HSE06 gives hexagonal YIr3AlB (P6_3/mmc) a bulk modulus of 219 GPa.